formula; system; functional; remark; molecular ΔE_ads (negative for binding) [eV]
bare W(110); "bis(tert-butylimido)bis(dimethylamido)molybdenum adsorbed on a full inhibitor layer of butanal (bound by butanal → C4H7O* + ½ H2; 4.0 per nm²), less one molecule per cell,, 1.48 nm² cell"; r2SCAN+rVV10; not checked against measurements; -1.10
bare ruthenium(0001); "HfCl4 adsorbed on a full inhibitor layer of benzotriazole (bound by benzotriazole → C6H5N3*; 1.9 per nm²), surface cell area 1.57 nm²"; optB88-vdW//r2SCAN+rVV10; not checked against measurements; -2.30
Cu2O(100) slab with 5.6 bridge-bonded OH per nm² (native Cu oxide model); bis(ethylcyclopentadienyl)ruthenium adsorbed, surface cell area 1.43 nm²; r2SCAN+rVV10; not checked against measurements; -1.11
bare TiN(100); "bis(ethylcyclopentadienyl)ruthenium adsorbed on a full inhibitor layer of N,N-dimethylaniline (bound by PhNMe2 → C8H10N* + ½ H2; 2.2 per nm²), 1.78 nm² cell"; rev-vdW-DF2//r2SCAN+rVV10; "not checked against measurements; its electronic state is in doubt"; -0.69
bare platinum(111); "tetrakis(dimethylamido)hafnium adsorbed on a full inhibitor layer of ethanol (bound by EtOH → C2H5O* + ½ H2; 4.2 per nm²), surface cell area 1.67 nm²"; optB88-vdW//r2SCAN+rVV10; "not checked against measurements; the reference layer relaxed to a lower form"; -0.65
methylated amorphous SiO2 (a model of SiOCH), with 2.8 Si-CH3 and 1.4 OH per nm², carrying the product of O-H* + RuCp2 → O-Ru(C5H5)* + CpH; H2 adsorbed, 1.45 nm² cell; ωB97M-V//r2SCAN+rVV10; "not checked against measurements; one patch of a glass that a learned potential made; the slab may have a lower form"; -0.46
bare Mo(110); "tetrakis(dimethylamido)molybdenum adsorbed on a full inhibitor layer of acetylacetone (enol) (bound by Hacac → C5H7O2* + ½ H2; 3.3 per nm²), 1.54 nm² cell"; optB88-vdW//r2SCAN+rVV10; not checked against measurements; -0.89
amorphous HfO2 with 6.7 OH per nm²; "tetrakis(dimethylamido)hafnium adsorbed on a full inhibitor layer of methanethiol (bound by MeSH + OH* → CH3S* + H2O; 3.3 per nm²), 1.19 nm² cell"; HSE06-D3(BJ)//r2SCAN+rVV10; "not checked against measurements; one patch of a glass that a learned potential made"; -1.29
a-Si3N4 with 4.3 NH2/nm² and 4.3 NH/nm²; bis(cyclopentadienyl)dimethylhafnium adsorbed, surface cell area 1.16 nm²; ωB97M-V//r2SCAN+rVV10; "not checked against measurements; one patch of a glass that a learned potential made; the slab has a lower form"; -0.98
bare copper(111); "(cyclopentadienyl)tris(dimethylamido)hafnium adsorbed on a full inhibitor layer of 2,2,6,6-tetramethyl-3,5-heptanedione (enol) (bound by Hthd → C11H19O2* + ½ H2; 1.3 per nm²), surface cell area 1.48 nm²"; optB88-vdW//r2SCAN+rVV10; "not checked against measurements; the inhibitors move aside, over an unknown barrier"; -1.24
4H-SiC(0001) with each outermost Si atom capped by a single OH; bis(ethylcyclopentadienyl)ruthenium adsorbed, surface cell area 0.98 nm²; HSE06-D3(BJ)//r2SCAN+rVV10; "not checked against measurements; on the hexagonally stacked one of this polytype's two terraces"; -0.84
amorphous TiO2 with 4.1 OH per nm²; "MoCl5 adsorbed on a full inhibitor layer of trimethoxy(propyl)silane (bound by Si(nPr)(OMe)3 + H* → SiC5H13O2* + CH4O; 2.0 per nm²), less one molecule per cell,, 1.46 nm² cell"; r2SCAN+rVV10; "not checked against measurements; one patch of a glass that a learned potential made"; -1.45
amorphous Al2O3 with 7.2 OH per nm²; "tricarbonyl(trimethylenemethane)ruthenium adsorbed on a full inhibitor layer of acetic acid (bound by AcOH + OH* → C2H3O2* + H2O; 5.4 per nm²), less one molecule per cell,, 1.11 nm² cell"; ωB97M-V//r2SCAN+rVV10; "not checked against measurements; one patch of a glass that a learned potential made; the reference layer relaxed to a lower form; the slab has a lower form"; -0.64
amorphous MoO3 with 4.1 OH per nm² (a model of molybdenum's native oxide); MoO2Br2 adsorbed, 1.46 nm² cell; rev-vdW-DF2//r2SCAN+rVV10; "not checked against measurements; one patch of a glass that a learned potential made"; -0.80
wz-CoO(0001) with 5.7 bridging OH nm⁻², as a model of the native oxide on cobalt; tetrakis(dimethylamido)molybdenum adsorbed, surface cell area 1.40 nm²; optB88-vdW//r2SCAN+rVV10; "not checked against measurements; an electron probably moves on adsorption; includes a rearrangement of the surface; this method nearly closes the oxide's gap"; -2.36
bare Ta(110); HfCl4 adsorbed, 1.23 nm² cell; rev-vdW-DF2//r2SCAN+rVV10; this method missed its lab check on desorption; -2.74